Computed values

r2SCAN+rVV10 predicts that BaAg2SeS (space group No. 108) (remark: has imaginary modes) has a softest phonon mode frequency (negative if unstable) of -42 cm-1, a largest phonon frequency in the Brillouin zone of 265 cm-1 and a highest long-wavelength LO phonon frequency ωLO of 265 cm-1. r2SCAN + SOC predicts that rocksalt LaAs (space group No. 225) (remark: The undoped crystal's own electrons and holes change the coefficient by 10 μV/K or more up to 10¹⁹ per cm³ at 300 K, up to 10²⁰ at 600 K and up to 10²⁰ at 900 K, and the second set's often at heavier doping and lower temperature too. Those values, of which some even have their sign reversed, hang on the overlap, and on giving electrons and holes the same relaxation time. r2SCAN can close a real gap. HSE06 gives these bands no gap) has an intrinsic Seebeck coefficient at 300 K with DOS scattering of -63 μV/K, an intrinsic Seebeck coefficient at 600 K with DOS scattering of -61 μV/K and an intrinsic Seebeck coefficient at 900 K with DOS scattering of -63 μV/K. r²SCAN gives FeB-type YNi a r.m.s. amplitude of vibration of yttrium parallel to the a axis at 298 K of 0.100 angstrom, a root-mean-square displacement of yttrium atoms along b at 298 K of 0.105 angstrom, a root-mean-square displacement of yttrium along the c axis at 298 K of 0.095 angstrom, a r.m.s. amplitude of vibration of nickel parallel to the a axis at 298 K of 0.109 angstrom, a root-mean-square displacement of nickel atoms along b at 298 K of 0.109 angstrom and a root-mean-square displacement of nickel along the c axis at 298 K of 0.112 angstrom. HSE06 + SOC predicts that AsP3 (space group No. 8) has a smallest principal value of intrinsic σ/τ at 300 K of 8.2e-05 ×10¹⁸ per Ω m s, a smallest principal value of intrinsic σ/τ at 600 K of 0.051 ×10¹⁸ per Ω m s and a smallest principal value of intrinsic σ/τ at 900 K of 0.55 ×10¹⁸ per Ω m s. r²SCAN gives Sr2ZrTiO6 (space group No. 225) (remark: has imaginary modes; without LO-TO splitting) an ω_max(Γ) of 852 cm-1. HSE06 + SOC predicts that CdSnP2 chalcopyrite has an intrinsic a-axis conductivity normalised by the relaxation time τ at 900 K of 0.0020 ×10¹⁸ per Ω m s and an intrinsic c-axis conductivity normalised by the relaxation time τ at 900 K of 0.0021 ×10¹⁸ per Ω m s. r²SCAN predicts that double perovskite LiBa2ReO6 (space group Fm-3m) has a dNN(Re–O) of 1.88 angstrom, a dNN(Li–O) of 2.18 angstrom and a dNN(Ba–O) of 2.88 angstrom. r²SCAN gives ZnIrTaO6 (space group No. 102) (at 600 kelvin) a median MFP of heat-carrying phonons of 17 nm, a median vg of heat-carrying phonons of 2.8 km s⁻¹ and a κ-weighted median phonon relaxation time of 5.0 ps. r²SCAN predicts that Cu3B7O13Cl (space group F-43c) has a ΔE_hull of 0.0 meV atom⁻¹, a cohesive energy (E_coh) of 5.99 eV per atom and a ρ_calc of 3.99 g cm⁻³. r2SCAN and r2SCAN+rVV10 gives Ag3NbSe2S2 (space group No. 35) a high-frequency relative permittivity of 5.19, a vibrational part of the static dielectric constant of 0.37, an index of refraction (n) of 2.28, a birefringence Δn of 0.027, a normal-incidence reflectance below the band gap of 0.152 and an optical polarizability of 30.8 Å³ per formula unit. r2SCAN and r2SCAN+rVV10 gives Ca2Sb2S5 (space group No. 14) a max. polar LO freq. of 355 cm-1. r²SCAN predicts that SrNb8O14 (space group Pbam) (at 300 K) has a median MFP of heat-carrying phonons of 23 nm, a median vg of heat-carrying phonons of 3.3 km s⁻¹ and a κ-weighted median phonon relaxation time of 7.1 ps. r2SCAN+rVV10 and HSE06 predicts that Sr2MnAs2 (space group No. 36) has a high-frequency relative permittivity of 7.89, a vibrational part of the static dielectric constant of 5.99, an index of refraction (n) of 2.81, a birefringence Δn of 0.097, a normal-incidence reflectance below the band gap of 0.225 and an optical polarizability of 22.9 Å³ per formula unit. r²SCAN predicts that KCuZrS3 (space group No. 63) has a mean on-site interatomic force constant (IFC) for K of 29 N/m, a mean on-site interatomic force constant (IFC) for Cu of 82 N/m, a mean on-site interatomic force constant (IFC) for Zr of 145 N/m and a mean on-site interatomic force constant (IFC) for S of 124 N/m. r2SCAN+rVV10 gives Rb2CaEuSb2 (space group P-4m2) (at 300 K) a frequency at 50% cumulative lattice thermal conductivity of 24 cm-1 and a frequency at 90% cumulative lattice thermal conductivity of 77 cm-1. r2SCAN+rVV10 predicts that BaFe2Se3 (space group Pm) (at 300 K) has a frequency at 50% cumulative lattice thermal conductivity of 51 cm-1 and a frequency at 90% cumulative lattice thermal conductivity of 194 cm-1. r²SCAN predicts that SrBiO3 (space group No. 12) (remark: without LO-TO splitting) has an ω_max(Γ) of 542 cm-1. r²SCAN gives Y3RhO6 (space group No. 148) (at 600 kelvin) a phonon thermal conductivity along the a axis of 6.5 W/(m K), a lattice thermal conductivity along the b axis of 6.5 W/(m K) and a lattice thermal conductivity along [001] of 4.4 W/(m K). r²SCAN predicts that beta-BeO has a √⟨u²⟩ per Cartesian component for Be at 298 K of 0.065 angstrom and a √⟨u²⟩ per Cartesian component for O at 298 K of 0.058 angstrom. r²SCAN predicts that double perovskite Ca2GaTaO6 (at 300 kelvin) has a phonon thermal conductivity along the a axis of 5.7 W/(m K), a lattice thermal conductivity along the b axis of 5.4 W/(m K) and a lattice thermal conductivity along [001] of 5.8 W/(m K). r2SCAN+rVV10 predicts that AlOCl (space group No. 59) (at 300 kelvin) has a frequency at 50% cumulative lattice thermal conductivity for 100 nm grains of 132 cm-1 and a frequency at 90% cumulative lattice thermal conductivity for 100 nm grains of 389 cm-1. r2SCAN and r2SCAN+rVV10 gives Rb2PbCl6 (space group No. 225) a static k value of 6.6. r²SCAN gives BiGeSbO6 (space group No. 149) a ΔE_hull of 4 meV atom⁻¹, a cohesive energy (E_coh) of 4.47 eV per atom, a ρ_calc of 7.23 g cm⁻³ and a spin-orbit-corrected formation energy per atom of -1.546 eV per atom. r²SCAN gives CaAlSiO4F (space group C2/c) (at 600 K) a median MFP of heat-carrying phonons of 4.1 nm, a median vg of heat-carrying phonons of 3.8 km s⁻¹ and a κ-weighted median phonon relaxation time of 1.2 ps. r²SCAN predicts that Y4IrIn (space group No. 216) has a largest phonon frequency in the Brillouin zone of 194 cm-1, a DOS-weighted average phonon frequency ωav of 113 cm-1, a Debye temperature from the mean lattice vibrational frequency of 218 K, a largest gap in the vibrational density of states (VDOS) of 10 cm-1, a zero-point energy (ZPE) of 21.1 meV atom⁻¹ and a gravimetric heat capacity at constant volume (298 K) of 0.220 J g⁻¹ K⁻¹. r2SCAN+rVV10 gives PdPS (space group No. 60) (at 600 kelvin) a median MFP of heat-carrying phonons of 87 nm, a median vg of heat-carrying phonons of 3.3 km s⁻¹ and a κ-weighted median phonon relaxation time of 21 ps. r²SCAN gives Ca2PtO4 (space group No. 55) a Fröhlich polaron constant α of conduction electrons of 2.13, an e⁻ polaron binding energy of 128 meV, an electron polaron mass of 1.9 m₀ and a mean polar LO phonon energy of 59 meV. r²SCAN predicts that chalcopyrite ZnGeAs2 has a heat capacity per unit mass at 300 K of 0.325 J g⁻¹ K⁻¹. r2SCAN+rVV10 gives Tl2SiS3 (space group No. 2) (at 300 kelvin) a frequency at 50% cumulative lattice thermal conductivity for 100 nm grains of 22 cm-1 and a frequency at 90% cumulative lattice thermal conductivity for 100 nm grains of 193 cm-1. r2SCAN+U gives SrCaFe(PO4)2 (space group P-1) (at 600 K) a frequency at 50% cumulative lattice thermal conductivity of 53 cm-1 and a frequency at 90% cumulative lattice thermal conductivity of 201 cm-1. r2SCAN+U predicts that Na14Mn2O9 (space group P-3) has a sodium phonon band centre of 212 cm-1, a manganese phonon band centre of 201 cm-1 and an oxygen phonon band centre of 326 cm-1. r²SCAN gives gamma-Si3N4 (space group Fd-3m) (at 600 K) a frequency at 50% cumulative lattice thermal conductivity for 100 nm grains of 269 cm-1 and a frequency at 90% cumulative lattice thermal conductivity for 100 nm grains of 564 cm-1.